## orthorhombic TaPt in Pmma, no. 51, (001) face, t_film = 14.9 Å
r²SCAN+SOC results
surface energy: 2.47 J m⁻²